A sheet of HAlS2 was studied in HSE06@PBE, where its electron affinity (EA) equals 3.11 eV.
hexagonal VNbS4 in P-6m2 was studied in PBE+D3(BJ), where its average DOS within approximately ±0.4 eV of the Fermi level equals 0.562 states/eV per atom, its spin polarisation near the Fermi level equals -13.31 % and its largest on-site spin moment equals 0.819 μB.
tetragonal ScGaAl2P4 in P4/mmm was studied in r2SCAN meta-GGA, where its average DOS within approximately ±0.2 eV of the Fermi level equals 0.251 states/eV per atom.
trigonal Si3GeSn2 in P3m1 was studied in HSE06 hybrid DFT, where its calculated E_gap equals 0.27 eV.
A neutral F interstitial in Ga2SeS in P-6m2 (32-atom cell) was studied in vdW-DF-cx, where its calculated widest band gap in the vicinity of the Fermi level equals 1.223 eV and its calculated energy separation between the highest filled and lowest empty states equals 0.000 eV.
Te substituting for I in a sheet of NbS2I2 (8.33% Te) was studied in DFT-LDA, where its total magnetic moment per cell equals 0.998 μB and its largest on-site spin moment equals 0.253 μB.
Within EAM (force field), a (100)-oriented surface of monoclinic Fe2Ni3 in C2/m (thickness t = 7.2 Å) is found to have a surface energy of 1.74 J/m^2.
Within HSE06@PBE, monoclinic In2Ga2MgCdO8 in Cm is found to have a calculated E_gap of 2.89 eV.